Computed values

alpha-Al2O3 (R-3c), La on Al's site next to Mg on Al's site, charge 0, spin 1/2, about C1 symmetry, nucleus: Al with 6 O at 1.79 to 2.00 Å, 1.97 Å from the atom with the most spin | HSE (remark: the isotropic part lacks core polarization) | principal ²⁷Al hyperfine value (smallest in size) -13.2 MHz | principal ²⁷Al hyperfine value (middle in size) -14.6 MHz | principal ²⁷Al hyperfine value (largest in size) -15.4 MHz